δ-Ni3Sb, top surface (010), transport along [100], monocrystalline, completely diffuse boundary scattering, cell chosen with a < b by r²SCAN + a Boltzmann size-effect model (remark: not checked against measurements; its bulk resistivity comes from a calculation that missed its lab check) → thin-film resistivity at 295 K and 5 nm thickness 14.6 micro-ohm cm, thin-film resistivity at 295 K and 10 nm thickness 11.7 micro-ohm cm, thin-film resistivity at 295 K and 20 nm thickness 10.2 micro-ohm cm